Simulation summary

TM predicts that Ti substituting for Sc in Sc2Mn2O7 [Fd-3m] (1 in 8) (remark: doubtful: it includes the strain energy of another functional's geometry) has a substitution energy E<sub>sub</sub> of 1.96 eV.
DFT-PBEsol gives a Se-for-S substitution in MgZn<sub>3</sub>S<sub>4</sub> [I-42m] (1 of 16 replaced) (remark: doubtful) a substitution energy E<sub>sub</sub> of 0.39 eV.
rev-vdW-DF2 gives a Ti-for-Sn substitution in IrSn<sub>2</sub> [Fm-3m] (1 of 16 replaced) (remark: doubtful: it includes the strain energy of another functional's geometry) a substitution energy E<sub>sub</sub> of -1.15 eV.
PET-OMat-S (machine-learned potential) predicts that Ti substituting for Mn in V6MnIn [Pm-3] (1 in 4) has a substitution energy E<sub>sub</sub> of 0.51 eV.
DFT-PBEsol predicts that Na substituting for As in Cu3AsS4 [I-42m] (1 in 4) has a substitution energy E<sub>sub</sub> of 0.22 eV.
PET-OMAD-S (machine-learned potential) predicts that a S-for-N substitution (next to 3 Ti and 3 V) in ZrTiVN<sub>3</sub> [P3m1] (1 of 12 replaced) has a substitution energy E<sub>sub</sub> of 1.59 eV.
DFT-HSE06 gives a Pd-for-Pt substitution in BaPt<sub>2</sub>Zn<sub>4</sub> [P4<sub>2</sub>/mnm] (1 of 8 replaced) a substitution energy E<sub>sub</sub> of 0.26 eV.
DFT-HSE06 predicts that an As-for-Ge substitution (site 3 of 3) in Ge<sub>3</sub>Si [Pmc2<sub>1</sub>] (1 of 24 replaced) (remark: doubtful: it includes the strain energy of another functional's geometry) has a substitution energy E<sub>sub</sub> of 0.69 eV.
BEEF-vdW predicts that a W-for-Mo substitution (site 1 of 3) in Mo<sub>2</sub>STe<sub>3</sub> [P-6m2] (1 of 12 replaced) has a substitution energy E<sub>sub</sub> of 0.21 eV.
MACE-MPA-0 (machine-learned potential) predicts that a Hf-for-Nb substitution in TiTa<sub>6</sub>Nb<sub>2</sub> [P-3m1] (1 of 8 replaced) has a substitution energy E<sub>sub</sub> of 0.31 eV.
DFT-HSE06 predicts that an Au-for-Ta substitution in Ba<sub>2</sub>LaTaO<sub>6</sub> [R-3] (1 of 4 replaced) has a substitution energy E<sub>sub</sub> of 11.68 eV.
MACE-MPA-0 (machine-learned potential) predicts that a Te-for-As substitution in In<sub>2</sub>Ga<sub>5</sub>As<sub>2</sub>Sb<sub>5</sub> [Imm2] (1 of 4 replaced) has a substitution energy E<sub>sub</sub> of 0.02 eV.
DFT-PBEsol predicts that a F-for-O substitution (4-fold site) in ScHf<sub>2</sub>NbO<sub>8</sub> [C2] (1 of 16 replaced) has a substitution energy E<sub>sub</sub> of 0.32 eV.
AM05 gives a P-for-O substitution (2-fold site) in Al<sub>5</sub>N<sub>3</sub>O<sub>3</sub> [Pmm2] (1 of 12 replaced) (remark: doubtful: it includes the strain energy of another functional's geometry) a substitution energy E<sub>sub</sub> of 5.81 eV.
DFT-PBEsol predicts that a Se-for-O substitution (site 3 of 3) in Ca<sub>2</sub>Al<sub>2</sub>O<sub>5</sub> [Ima2] (1 of 20 replaced) has a substitution energy E<sub>sub</sub> of 4.64 eV.
DFT-r2SCAN gives an Au-for-Cu substitution in Y<sub>2</sub>Rh<sub>3</sub>Cu [R-3m] (1 of 4 replaced) a substitution energy E<sub>sub</sub> of -0.36 eV.